First-principles data

TaW₇ [P2/m], -0.75% [001] uniaxial strain
functional: DFT-PBEsol
volume: 15.8 Å³ per atom

LaSc₂FeO₆ [R3]
functional: DFT-PBEsol
volume: 12.2 Å³ per atom